Calculated properties

monoclinic CaLa2PdO6 in P21/c, absolute temperature 300 K | r2SCAN meta-GGA | size of cubic forces relative to harmonic forces in per cent for classical thermal motion: 15 | four-phonon share of heat-carrying phonon scattering in per cent: 9 | coherences' conductivity κC as a percentage of total lattice thermal conductivity: 11
monoclinic La2HfO5 in C2/c, absolute temperature 300 K | r2SCAN meta-GGA | size of cubic forces relative to harmonic forces in per cent for classical thermal motion: 14 | four-phonon share of heat-carrying phonon scattering in per cent: 9 | coherences' conductivity κC as a percentage of total lattice thermal conductivity: 19
cubic Li4Be3(PO4)3Br in P-43n, absolute temperature 600 K | r2SCAN meta-GGA | size of cubic forces relative to harmonic forces in per cent for classical thermal motion: 20 | four-phonon share of heat-carrying phonon scattering in per cent: 10 | coherences' conductivity κC as a percentage of total lattice thermal conductivity: 17
orthorhombic LaMn2O5 in Pbam, absolute temperature 300 K | r2SCAN+U | size of cubic forces relative to harmonic forces in per cent for classical thermal motion: 14 | four-phonon share of heat-carrying phonon scattering in per cent: 2 | coherences' conductivity κC as a percentage of total lattice thermal conductivity: 3
MnRuO4 in I41md, at 300 K | r2SCAN+U | size of cubic forces relative to harmonic forces in per cent for classical thermal motion: 14 | four-phonon share of heat-carrying phonon scattering in per cent: 3 | coherences' conductivity κC as a percentage of total lattice thermal conductivity: 2
cubic ThNiSn in F-43m, absolute temperature 300 K | r2SCAN meta-GGA | size of cubic forces relative to harmonic forces in per cent for classical thermal motion: 14 | four-phonon share of heat-carrying phonon scattering in per cent: 7 | coherences' conductivity κC as a percentage of total lattice thermal conductivity: 2
triclinic Li3Ga(BO3)2 in P-1, absolute temperature 300 K | r2SCAN meta-GGA | size of cubic forces relative to harmonic forces in per cent for classical thermal motion: 15 | four-phonon share of heat-carrying phonon scattering in per cent: 11 | coherences' conductivity κC as a percentage of total lattice thermal conductivity: 9
Ba2HfTe2S2 in I4/mmm, at 300 K | r2SCAN+rVV10 | size of cubic forces relative to harmonic forces in per cent for classical thermal motion: 18 | four-phonon share of heat-carrying phonon scattering in per cent: 11 | coherences' conductivity κC as a percentage of total lattice thermal conductivity: 5
orthorhombic CaFe2O4 in Cmcm, absolute temperature 300 K | r2SCAN+U | size of cubic forces relative to harmonic forces in per cent for classical thermal motion: 15 | four-phonon share of heat-carrying phonon scattering in per cent: 9 | coherences' conductivity κC as a percentage of total lattice thermal conductivity: 10
VO in Pmmn, at 300 K | r2SCAN+U | size of cubic forces relative to harmonic forces in per cent for classical thermal motion: 16 | four-phonon share of heat-carrying phonon scattering in per cent: 6 | coherences' conductivity κC as a percentage of total lattice thermal conductivity: 0.00
BaCa2Y6O12 in P-6, at 600 K | r2SCAN meta-GGA | size of cubic forces relative to harmonic forces in per cent for classical thermal motion: 22 | four-phonon share of heat-carrying phonon scattering in per cent: 12 | coherences' conductivity κC as a percentage of total lattice thermal conductivity: 36
α-Y2NCl3, absolute temperature 300 K | r2SCAN meta-GGA | size of cubic forces relative to harmonic forces in per cent for classical thermal motion: 15 | four-phonon share of heat-carrying phonon scattering in per cent: 11 | coherences' conductivity κC as a percentage of total lattice thermal conductivity: 20